First-principles data

According to r2SCAN, the Au–vacancy pair (V_Cu–Au_Cu) in fcc Cu (at the energy minimum of the migration path) (remark: a rival form or path lies close; the same calculation in PBEsol missed its lab check) has a trace of the relaxation volume tensor of 2.7 Å3.